{"compound": "shorted Hf0.5Zr0.5O2 FeCAP (Pca21 phase, (001) orientation) with RuAl(110) on both sides", "system": "8 cation planes thick, ordered alloy, CsCl-type RuAl strained to fit the film, abrupt single-domain model, polarization counted from cubic fluorite, polarized from bottom to top, with one O moved from the film's outermost layer into the electrode at the bottom interface, one per 79 Å², neutral cell, planes counted from the interface that the polarization points away from", "method": "r2SCAN+rVV10", "remark": "not checked against measurements", "defect-induced band shift relative to the Fermi level in cation plane 7 [eV]": -0.02, "defect-induced band shift relative to the Fermi level in cation plane 8 [eV]": 0.01}
{"compound": "short-circuited TiN(111)/Hf0.5Zr0.5O2(001)/TiN(111) capacitor with a polar Pca2_1 film and Ti-terminated electrodes", "system": "8 cation planes thick, ordered alloy, rock-salt TiN strained to fit the film, abrupt single-domain model, polarization counted from cubic fluorite, polarized from bottom to top, with one O vacancy between cation planes 3 and 4 from the bottom, on a site that is threefold in the bulk, one per 79 Å², neutral cell, planes counted from the interface that the polarization points away from", "method": "r2SCAN+rVV10", "remark": "not checked against measurements; the film became distorted at an interface", "defect-induced band shift relative to the Fermi level in cation plane 7 [eV]": 0.00, "defect-induced band shift relative to the Fermi level in cation plane 8 [eV]": 0.00}
{"compound": "NiSi2/Al0.67Sc0.33N/NiSi2 stack in short circuit ((0001)-oriented wurtzite film, Si-terminated (111) electrodes)", "system": "8 cation planes thick, ordered alloy with zigzag chains of the rarer cation, fluorite-type NiSi2 strained to fit the film, abrupt single-domain model, polarized from bottom to top, with one N moved from the film's outermost layer into the electrode at the bottom interface, one per 83 Å², neutral cell, planes counted from the interface that the polarization points away from", "method": "r2SCAN+rVV10", "remark": "not checked against measurements; an electrode reconstructed; the defect is spread over several sites", "defect-induced band shift relative to the Fermi level in cation plane 7 [eV]": -0.02, "defect-induced band shift relative to the Fermi level in cation plane 8 [eV]": -0.01}
{"compound": "short-circuited IrO2(100)/Hf0.5Zr0.5O2(001)/IrO2(100) capacitor with a polar Pca2_1 film and O-terminated electrodes", "system": "8 cation planes thick, ordered alloy, rutile IrO2 strained to fit the film, abrupt single-domain model, polarization counted from cubic fluorite, polarized from bottom to top, with one O vacancy in the outermost layer at the top interface, one per 79 Å², neutral cell, planes counted from the interface that the polarization points away from", "method": "r2SCAN+rVV10", "remark": "not checked against measurements; the film became distorted at an interface", "defect-induced band shift relative to the Fermi level in cation plane 7 [eV]": -0.11, "defect-induced band shift relative to the Fermi level in cation plane 8 [eV]": -0.14}